{"formula": "GaTeI", "sg": "Pnnm", "xc": "GGA-PBE", "formation enthalpy [eV per atom]": -0.43}
{"formula": "InCrF3", "sg": "P4/mmm", "xc": "r²SCAN+U", "largest atomic magnetic moment [Bohr magnetons]": 3.12, "magnetization [T]": 0.00, "ferromagnetic stabilization energy relative to the lowest competing magnetic order [meV per magnetic atom]": -24}
{"formula": "ThHfN3", "sg": "Cmce", "xc": "r²SCAN", "net magnetic moment μ [μ_B/atom]": 0.00}
{"formula": "KTaWN4", "sg": "#82", "xc": "r²SCAN+rVV10", "formation enthalpy [eV per atom]": -0.81}
{"formula": "LaPd2BiSb", "sg": "#129", "xc": "r²SCAN", "bulk modulus B [GPa]": 91}
{"formula": "MnAlSi", "sg": "#107", "xc": "GGA-PBE", "formation enthalpy [eV per atom]": -0.39}
{"formula": "Li2(N3)Cl", "sg": "#115", "xc": "GGA-PBE", "formation enthalpy [eV per atom]": -0.69}
{"formula": "CeYSc2O6", "sg": "#26", "xc": "r²SCAN+U", "remark": "the magnetic order is undecided", "net magnetic moment μ [μ_B/atom]": 0.10}
{"formula": "Li2AuBi", "sg": "#216", "xc": "r²SCAN+rVV10", "formation enthalpy [eV per atom]": -0.45}
{"formula": "LuScCo4B4", "sg": "P4/mmm", "xc": "r²SCAN", "density [g/cc]": 7.83, "E_hull (compound itself excluded from the hull) [meV per atom]": -1, "cohesive energy [eV per atom]": 5.75, "Fermi-level density of states [per eV per atom]": 0.34}
{"formula": "AgBiCdO4", "sg": "#10", "case": "NSP calculation", "xc": "r²SCAN+rVV10", "modulus of rigidity (G) [GPa]": 19.7, "E [GPa]": 54.5}
{"formula": "Nb5Fe9Be2Ga2", "sg": "P-6m2", "xc": "r²SCAN", "largest atomic magnetic moment [Bohr magnetons]": 2.44, "magnetization [T]": 0.24, "spin polarization ratio at the Fermi energy (absolute value) [%]": 1, "ferromagnetic stabilization energy relative to the lowest competing magnetic order [meV per magnetic atom]": -31}
{"formula": "L21 Ru2NbAl", "xc": "GGA-PBE", "density [g/cc]": 9.04, "E_hull (compound itself excluded from the hull) [meV per atom]": -232, "cohesive energy [eV per atom]": 6.63, "Fermi-level density of states [per eV per atom]": 0.07}
{"formula": "ArCsZnCl3", "sg": "#2", "xc": "HSE06", "theoretical minimum vertical gap between the valence and conduction bands [eV]": 6.00}
{"formula": "manganese(II) perrhenate", "sg": "#12", "xc": "r²SCAN+rVV10", "formation enthalpy [eV per atom]": -1.84}
{"formula": "CuSi4P3", "sg": "#9", "xc": "r²SCAN", "formation enthalpy [eV per atom]": -0.20}
{"formula": "K2S", "sg": "P63/mmc", "xc": "r²SCAN+rVV10", "net magnetic moment μ [μ_B/atom]": 0.00}
{"formula": "lithium iron nitride", "sg": "#72", "xc": "r²SCAN", "modulus of rigidity (G) [GPa]": 75, "E [GPa]": 179}
{"formula": "UZrPN2", "sg": "P3m1", "xc": "r²SCAN", "remark": "the magnetic order is undecided", "net magnetic moment μ [μ_B/atom]": 0.00}
{"formula": "Mg2AlTaO6", "sg": "#146", "xc": "HSE06", "atomic volume [Å³/atom]": 10.0}
{"formula": "Co3O5Cl", "sg": "#157", "xc": "r²SCAN+rVV10", "largest atomic magnetic moment [Bohr magnetons]": 0.69, "magnetization [T]": 0.00, "ferromagnetic stabilization energy relative to the lowest competing magnetic order [meV per magnetic atom]": -12}
{"formula": "manganese(III) fluoride", "sg": "#63", "xc": "r²SCAN+U", "net magnetic moment μ [μ_B/atom]": 0.00}
{"formula": "NaSrFe2O6", "sg": "R3", "xc": "r²SCAN", "formation enthalpy [eV per atom]": -1.81}
{"formula": "rubidium germanium bromide", "sg": "#40", "xc": "r²SCAN+rVV10", "density [g/cc]": 3.81, "cohesive energy [eV per atom]": 3.04}
{"formula": "ZrCrB4", "sg": "#65", "case": "NSP calculation", "xc": "GGA-PBE", "density [g/cc]": 5.72, "cohesive energy [eV per atom]": 6.60, "Fermi-level density of states [per eV per atom]": 0.49}
{"formula": "Si3B4O12", "sg": "#146", "xc": "GGA-PBE", "formation enthalpy [eV per atom]": -2.53}
{"formula": "CaCuN", "sg": "#47", "xc": "r²SCAN", "formation enthalpy [eV per atom]": -0.64}
{"formula": "BaCr2F7", "sg": "#5", "xc": "r²SCAN", "density [g/cc]": 4.62, "cohesive energy [eV per atom]": 4.86}
{"formula": "NaLiSe", "sg": "#62", "xc": "HSE06", "theoretical minimum vertical gap between the valence and conduction bands [eV]": 3.55}
{"formula": "NaBH4", "sg": "P42/nmc", "xc": "GGA-PBE", "theoretical minimum vertical gap between the valence and conduction bands [eV]": 6.36}
{"formula": "Ti2AsSe2", "sg": "#166", "xc": "r²SCAN+rVV10", "net magnetic moment μ [μ_B/atom]": 0.00}
{"formula": "Y2CrO6", "sg": "#68", "xc": "r²SCAN", "net magnetic moment μ [μ_B/atom]": 0.00}